Formula & Case & Functional & Remark & 0 K thermochemical threshold energy [eV] \\
\hline
dissociative ionization of gaseous HfCl2 into HfCl + Cl⁺ + 2 e⁻ by electron impact & - & PBE0-D3(BJ)//ωB97X-D3(BJ) & not checked against measurements & 18.23 \\
electron-attachment-induced fragmentation of vapor-phase GeBr3I into GeBr3⁻ and neutral I & - & PBE0-D3(BJ)//ωB97X-D3(BJ) & not checked against measurements & -1.33 \\
gas-phase DEA channel SnH3(SiH3) + e⁻ → SnH3⁻ + SiH3 & - & B2GP-PLYP-D3(BJ)//ωB97X-D3(BJ) & not checked against measurements & 1.04 \\
gas-phase dissociative ionization e⁻ + Hdmpd → CH3CCHC(CH2)CH3⁺ (rearranged) + CH3 + 2 e⁻ & parent molecule: 2,4-dimethyl-1,3-pentadiene & ωB97M-V//ωB97X-D3(BJ) & - & 9.89 \\